LDA on r2SCAN+rVV10 geometries run on freestanding HfO2 membrane with (100) faces and 6 cation layers, derived from the antipolar orthorhombic Pbca polymorph, indexed on a 10.0 × 5.2 × 5.0 Å cell, with 1 HF taken up on each face per 26 Å² cell (remark: not checked against measurements; sensitive to the arrangement of H) finished: vacuum-level difference ΔE_vac between the two sides (absolute value) = 0.00 eV
DFT-PBEsol run on lithium tantalate (LiTaO3) [R3c], LiNbO3-type structure, in shear on (01-12) along [0-111], other stresses relaxed finished: true stress in shear at 1.4% strain = 1.15 GPa, true stress in shear at 3.5% strain = 2.90 GPa, true stress in shear at 7% strain = 5.90 GPa, true stress in shear at 10.5% strain = 8.87 GPa, true stress in shear at 14% strain = 11.6 GPa, true stress in shear at 17.5% strain = 13.3 GPa
HSE06 (relaxed in HSE06) run on interstitial H in amorphous In-Ga-Zn oxide (In:Ga:Zn = 2:1:1), mean over samples, Fermi level at the conduction band minimum, against ½H2 (remark: a learned potential made the glass; not checked against measurements) finished: min. E_f over sites (charge state +1) = -1.20 eV, energy of formation at the most favourable site (charge -1, only the hydride included at -1) = 0.72 eV
DFT-PBEsol run on hydroxylated alpha-Al2O3 (0001) carrying 15.3 × 10¹⁴ bridging OH/cm², band of the O-H stretch of weakly hydrogen-bonded OH bonded to two Al (mixed with the O-H stretch of OH bonded to two Al; one mode per cell) at the reacting site after the step O-H* + SiH2Cl2 → O-SiH2Cl* + HCl, 1.4 nm² cell (remark: not checked against measurements; the product may have lower forms; rough, from few k-points) finished: IR intensity per cell summed over both in-plane directions = 110 km/mol
DFT-r2SCAN run on tetragonal (P42/nmc) phase of ZrO2 doped with Pb on 3.12% of cation sites, with 1.56% of the O sites vacant for charge compensation, stress-free, one quasi-random Zr31PbO63 cell (remark: the same calculation in r2SCAN+rVV10 missed its lab check; functionals disagree widely) finished: average low-frequency dielectric constant at constant strain = 85.2, lowest principal static κ at fixed strain = 19.8, intermediate principal component of the static permittivity tensor (clamped) = 115.1, maximum principal value of the clamped static dielectric tensor (constant strain) = 120.6
DD-PBE0 on HSE06 geometries run on Si2N2O [Cmc21], F on O's site next to interstitial H, charge -1, spin 1/2, about Cs symmetry (remark: this charge is never the stable one) finished: total fluorine spin population = 0.07 electrons, total hydrogen spin population = 0.19 electrons, total nitrogen spin population = 0.16 electrons, total oxygen spin population = 0.04 electrons, total silicon spin population = 0.53 electrons
rev-vdW-DF2//r2SCAN+rVV10 run on clean Ge(001)-(2×1) surface, reaction Si (adatom) + Ge (top layer) → Si (top layer) + Ge (adatom) (an adatom's exchange into the top layer), 2.56 nm² cell (remark: not checked against measurements) finished: ΔE‡ = 0.61 eV, activation energy of the reverse reaction = 0.75 eV
r2SCAN+rVV10 run on one nitrogen atom adsorbed on the bare (001) face of β-phase Mo2N (remark: not checked against measurements; the slab's magnetism may be an artefact) finished: E_ads (vs. isolated atom, negative = bound) = -5.965 eV
r2SCAN+rVV10 + harmonic transition-state theory on rescaled r2SCAN geometries and vibrations run on titanium disilicide (TiSi2) [Cmcm], O_i migration, in the fastest direction, along [001], under 1 bar each of H2O and H2, as if the solution stayed dilute and no compound formed (remark: not checked against measurements; reaching this path from the most stable site may cost more) finished: log10 P (permeability in atoms/m/s, T = 100 °C) = -10.3, log10 P (permeability in atoms/m/s, T = 400 °C) = 3.3, log10 P (permeability in atoms/m/s, T = 800 °C) = 9.7
r2SCAN + T-matrix and Boltzmann transport run on c-boron nitride, Be substitutional on B, charge -1, no free-carrier scattering, 1e20 defects/cm³, 300 K, relaxation-time approximation (remark: this method missed its lab check on dopants that give free carriers; the defect's scattering is probably a little low) finished: 50% accumulation frequency of the lattice thermal conductivity = 9.8 THz, Λph at 50% cumulative κph = 290 nm
binary-encounter-Bethe (BEB) theory on Hartree-Fock orbitals with an ωB97M-V threshold run on gaseous Re(OMe), name: methoxorhenium (remark: not checked against measurements; Hartree-Fock's electronic state may differ from DFT's) finished: peak value of the total electron ionisation cross-section Q_ion = 9.71 Å², electron ionization (EI) cross-section peak energy = 72 eV
r2SCAN ΔSCF on r2SCAN+rVV10 geometries run on bare Al(111), surface Al atom (bonded to 8 Al, and to F of the adsorbate; 0.2 Å above the adsorbate-free surface's top heavy atom; one of 2 alike) beside the adsorbed product of the step MoF6 → MoF5* + F*, coverage 0.91 per nm² (remark: its lab check passed, but had no case like this; the product may have lower forms) finished: binding energy of the Al 2p3/2 photoemission line (zero at the Fermi level, calibrated using one measured line) = 73.18 eV, Al 2p3/2 CLS relative to the substrate component = 0.53 eV, initial-state component of the Al 2p3/2 binding energy shift with respect to the substrate line = 0.42 eV, final-state contribution to the Al 2p3/2 core-level shift relative to the substrate peak = 0.11 eV
r2SCAN-D4//PBE0-D3(BJ) run on gas-phase reaction Mg(OiPr)2 → Mg(OH)(OiPr) + propene (remark: not checked against measurements) finished: molar enthalpy of reaction, Δ_rH_m, at 298 K = 62.6 kJ/mol
transition-state theory on rev-vdW-DF2//r2SCAN+rVV10 run on TiN (100), bare, p-toluidine adsorbed, 1.16 nm² cell, gas at 10 Pa (remark: not checked against measurements) finished: log10 θeq of the intact molecule at 250 °C, neglecting reactions = -2.4
r2SCAN-D4/SMD//B3LYP-D4 run on Si–Ge bond cleavage in SiH(SiH3)2-GeH3 (a cluster model of SiGe) by HF in aqueous solution, 3 further explicit waters, etchant at 1 mol/L, associative path (remark: this method missed its lab check; the change with temperature is unreliable; ωB97M-V's barriers for Ge and SiGe are far above those from measured etch rates) finished: common logarithm of the transition-state theory (TST) rate per bond per second in 1 molar etchant at 80 °C = -4.1
binary-encounter-Bethe (BEB) theory on Hartree-Fock orbitals with an ωB97M-V threshold run on gaseous AlH3(C2H4), name: (ethylene)trihydridoaluminium (remark: not checked against measurements) finished: total ionization cross section at an incident electron energy of 12 eV = 0.610 Å², total ionization cross section at an incident electron energy of 15 eV = 1.97 Å², total ionization cross section at an incident electron energy of 20 eV = 4.34 Å², total ionization cross section at an incident electron energy of 30 eV = 7.43 Å², total ionization cross section at an incident electron energy of 50 eV = 9.50 Å², total ionization cross section at an incident electron energy of 70 eV = 9.65 Å²
DFT-r2SCAN run on non-crystalline In–Ga–Zn oxide with [In]:[Ga]:[Zn] = 2:1:2, Zn atom (bonded to 4 O at 1.90 to 2.01 Å), defect-free, quenched sample 1 (remark: such values missed their lab check; a learned potential made the glass) finished: ⁶⁷Zn quadrupolar coupling constant C_Q = -21.7 MHz, asymmetry parameter of the nuclear quadrupole interaction = 0.65
r2SCAN + Boltzmann transport with a constant mean free path run on ZrPtGe [Pnma], r2SCAN structure, axes b < a < c (remark: not checked against measurements; its Fermi surface is small, so slight doping could change this greatly) finished: transverse orbital magnetoresistance ratio averaged over three axes for field times mean free path of 100 T nm = 5.1 %, transverse orbital magnetoresistance ratio averaged over three axes for field times mean free path of 1000 T nm = 180 %, longitudinal orbital magnetoresistance Δρ/ρ at Bℓ = 100 T nm, averaged over three axes = 0.97 %, longitudinal orbital magnetoresistance Δρ/ρ at Bℓ = 1000 T nm, averaged over three axes = 15 %
DFT-r2SCAN run on non-crystalline In–Ga–Zn oxide with [In]:[Ga]:[Zn] = 3:1:2, O atom (bonded to 2 Ga and 2 Zn at 1.89 to 2.01 Å), defect-free, quenched sample 1 (remark: such values missed their lab check; a learned potential made the glass) finished: C_Q (e²qQ/h) of ¹⁷O = 2.31 MHz, asymmetry parameter of the nuclear quadrupole interaction = 0.61
optB86b-vdW on r2SCAN geometries run on zirconium (Zr) [P63/mmc], vacancy-mediated migration of Cu, on Zr's site, paired with a vacancy of Zr (remark: not checked against measurements) finished: migration energy in the (001) plane = 0.81 eV, upper-bound activation energy for migration in three dimensions = 0.87 eV, peak energy of the highest impurity–vacancy exchange step, measured from the most strongly bound impurity–vacancy pair = 0.81 eV, impurity–vacancy binding energy (positive if attractive) = 0.07 eV
DFT-r2SCAN run on underdense amorphous InGaZnO4 of density 4.75 g/cm³, O atom (bonded to 2 In and 2 Zn; 2.51 Å from the defect) at an O vacancy holding two H (charge +2; as one H on metal and a hydroxyl; the missing O was bonded to 1 In and 3 Zn; nearest metals Zn at 1.9 Å, In at 1.9 Å, Zn at 2.0 Å, Zn at 3.1 Å and Zn at 3.2 Å) (remark: not checked against measurements; a learned potential made the glass; without the cell's charged background, about 0.2 eV higher per unit of positive charge; with the core hole its sign may differ) finished: initial-state O 1s core-level shift (CLS) from the mean O binding energy in the defect-free film = 0.07 eV, initial-state O 1s core-level binding energy shift relative to the same atom in the defect-free structure = 0.29 eV
PBEsol on HSE06 geometries run on wurtzite ZnO [P63mc], Fe on Zn's site, charge +1, spin 5/2, about C3v symmetry finished: total iron spin population = 3.94 electrons, total oxygen spin population = 0.93 electrons, total zinc spin population = 0.14 electrons
DFT-PBEsol run on tetragonal (P42/nmc) phase of HfO2 doped with Eu on 12.5% of cation sites, with 3.12% of the O sites vacant for charge compensation, stress-free, one quasi-random Hf28Eu4O62 cell (remark: not checked against measurements; the tetragonal cell is distorted, and is tetragonal only on average) finished: shortest pseudocubic lattice parameter = 5.118 angstrom, length of the middle pseudocubic axis = 5.118 angstrom, longest pseudocubic lattice constant = 5.137 angstrom
r2SCAN+rVV10//rev-vdW-DF2 run on molybdenum growth reaction MoCl5(gas) + 5/4 Si2H6(gas) → Mo(solid) + 5/2 SiCl2(gas) + 15/4 H2(gas) (remark: this method missed its lab check, putting depositions too far uphill) finished: electronic energy of reaction = 0.83 eV, Gibbs reaction energy at 200 °C, all gases at 1 bar each = -1.82 eV, Gibbs reaction energy at 300 °C, all gases at 1 bar each = -2.31 eV, Gibbs reaction energy at 400 °C, all gases at 1 bar each = -2.81 eV